Computed values

GaAlS₃ in Cc, positive charge carriers (holes) by r2SCAN+SOC → maximum power factor divided by relaxation time at 300 K 13 ×10¹⁰ W/(m K² s), maximum power factor divided by relaxation time at 600 K 26 ×10¹⁰ W/(m K² s), maximum power factor divided by relaxation time at 900 K 33 ×10¹⁰ W/(m K² s)